DFT results

Within GGA-PBEsol, Pd4Pt2Ge3 (#38) (remark: doubtful: it includes the strain energy of another functional's geometry) is found to have a mixing energy relative to Pt2Ge and Pd2Ge in the P-62m structure of -29.65 meV atom⁻¹.